First-principles data

compound  system  theory  remark  result
a-Hf2Si2O5N2  reaction Si-N + HCl → Si-Cl + H-N of one molecule with one Si-N bond, minimum from a search over such bonds  rev-vdW-DF2 on r²SCAN+rVV10 geometries  barely checked against measurements; a learned potential made the glass; probably about 0.2 eV too low, to judge by coupled cluster on molecules; the search is unsure in glasses with a metal; the molecule may have easier ways to react; the attacked bond doesn't fully break  E(TS) − E(free molecule) − E(empty glass) 0.90 eV
α-cristobalite SiO2(101) with 4.9 single silanols per nm²  reaction O-Co(EtCp)* + H2O → O-Co(OH)* + EtCpH (co-reactant's ligand exchange; following O-H* + Co(EtCp)2 → O-Co(EtCp)* + EtCpH; the grafted Co is bonded to one O and one OH of the surface), 1.63 nm² cell  rev-vdW-DF2//r²SCAN+rVV10  r2SCAN+rVV10 missed its lab check on barriers; a spin crossing wasn't calculated  ETS − E(separated reactants) 0.32 eV; Eb,rev referenced to the adsorbed products 0.66 eV